Simulation summary

hybrid DFT (HSE06) predicts that the (Si_Ga–Sc_Ga) defect complex in alpha-gallium(III) nitride (remark: shallow levels aren't counted) has an only stable charge of 1 e.
hybrid DFT (HSE06) gives a Cl_Te center in zinc blende cadmium telluride in F4̄3m (remark: shallow levels aren't counted) an only stable charge of 1 e.
hybrid DFT (HSE06) predicts that Si on In's site next to Si on In's site in CuAu-I ordered InGaAs2 in P-4m2 (an ordered alloy) (remark: shallow levels aren't counted) has an only stable charge of 2 e.
hybrid DFT (HSE06) predicts that the (Ga_Zn–Cl_O) defect complex in wurtzite zinc(II) oxide in P6₃mc (remark: shallow levels aren't counted) has an only stable charge of 2 e.
hybrid DFT (HSE06) gives the (P_C–Ga_Si) defect complex in 4H-silicon carbide (remark: shallow levels aren't counted) an only stable charge of 0 e.
hybrid DFT (HSE06) gives a Sn_Ge center in germanium-I (remark: shallow levels aren't counted) an only stable charge of 0 e.
hybrid DFT (HSE06) gives O on Se's site next to O on Se's site in 2H-WSe2 in P63/mmc (remark: shallow levels aren't counted) an only stable charge of 0 e.
hybrid DFT (HSE06) predicts that the (Si_Ga–Cl_O) defect complex in β-gallia (remark: shallow levels aren't counted) has an only stable charge of 2 e.